Si (Fd-3m, cubic), nitrogen on the silicon site at the undissociated screw dislocation, Burgers vector 1/2⟨110⟩, line along ⟨110⟩, core structure: glide set, reconstructed with a double period, one defect per 15.4 Å of line; r2SCAN (remark: not checked against measurements); transition level above the bulk valence band (+1/0, in the bulk): 0.14 eV; transition level above the bulk valence band (0/-1, in the bulk): 0.68 eV
SiC (P63mc, hexagonal), Ge substituting for Si at an a-type threading edge dislocation (TED), polytype 4H, 1/3⟨11-20⟩(1-100) slip system, ξ = [0001], minimum-energy core among those found, linear defect density of 1 per 10.1 Å; r2SCAN (remark: not checked against measurements); transition level above the bulk valence band (+1/0, at the core): 0.76 eV; transition level above the bulk valence band (0/-1, at the core): 1.12 eV